Relaxed structures from a DFT study of the gas-phase protolysis InCp + CH3SH → In(CH3S) + CpH

They can include metastable forms and fragments. Learned potentials proposed many of the starting structures.

The products' complex (6 C, 9 H, 1 In and 1 S atoms, singlet), relaxed in ωB97X-D3(BJ):
17
pbc="F F F"
In 0.877 -0.437 1.766
C -0.554 0.958 -1.449
H -0.623 -0.142 -1.53
C -1.105 1.462 -0.144
H -2.127 1.288 0.196
C -0.147 2.167 0.505
H -0.26 2.683 1.462
C 1.091 2.151 -0.303
H 2.026 2.637 -0.016
C 0.866 1.447 -1.434
H 1.586 1.258 -2.233
C -0.054 -3.479 1.142
H 0.784 -3.354 1.851
H 0.306 -4.09 0.302
H -0.851 -4.029 1.662
S -0.696 -1.891 0.528
H -1.119 1.371 -2.305
